Calculated properties

According to PBEsol, Cd5ZnO6 in P-3m1 (+1.5% biaxial strain in the (0001) plane) has a unit cell dimension a of 3.317 angstrom, a unit-cell parameter c of 15.88 angstrom, a mass per unit volume of 7.944 g/cm³, an average distance from each atom to its closest neighbor of 2.315 angstrom, a d_min(Zn–first shell) of 2.213 angstrom and a maximum first-shell bond length around zinc of 2.213 angstrom.